First-principles data

PbSnS4 in I422, no. 97; r²SCAN; D_calc: 5.407 g/cm^3; average nearest-neighbor distance: 2.407 Å; mean interatomic distance between lead and its 8 nearest neighbouring atoms: 3.068 Å; mean interatomic distance between tin and its 8 nearest neighbouring atoms: 3.068 Å
SnPbSTe in P21/m, no. 11; GGA-PBEsol; Hill shear modulus: 28.29 GPa; E_VRH: 71.20 GPa; Voigt-Reuss-Hill Poisson ratio ν_VRH: 0.258; polycrystalline P-wave velocity: 3.486 km s⁻¹; vt (polycrystal): 1.990 km s⁻¹; elastic Debye temperature θD: 216.3 K
RuW2N3 in Cm; mBEEF; D(E) averaged from about 0.2 eV below to about 0.2 eV above EF: 0.289 states/eV per atom
mercury monoxide (HgO) in R3m, no. 160; r²SCAN; D(E) averaged from about 0.2 eV below to about 0.2 eV above EF: 0.075 states/eV per atom
LiCa2AgBr6 in R3, on the lattice of LiCa2AgCl6; r²SCAN; min. optical phonon freq. at Γ (imag. as negative): 50.26 1/cm; average high-frequency dielectric constant: 3.681; long-wavelength index of refraction (isotropic average): 1.919; Δn (ne − no): -0.003
Hg3CdTe4 in I-42m, no. 121, strained +4.5% in shear between [001] and [110]; r²SCAN; E_strain: 4.410 meV per atom; shear component of the stress tensor: 0.898 GPa
CrY2N in R-3m, no. 166, (0001) in-plane biaxial strain of +3%; GGA-PBEsol (remark: without LO-TO splitting); highest-frequency Γ mode without LO–TO splitting: 337 1/cm
Ag2SrP in I-4m2, no. 119; PET-OMat-S (machine-learned potential); min. optical phonon freq. at Γ (imag. as negative): 60.28 1/cm